Computed values

A vacant W site (Va_W) in MoSe2Te2W in P-6m2 (optimal growth conditions for forming the defect) was studied in r2SCAN+rVV10 with HSE06 band edges (remark: further charges may be stable), where its formation energy (EF = Eg/2) equals 4.27 eV.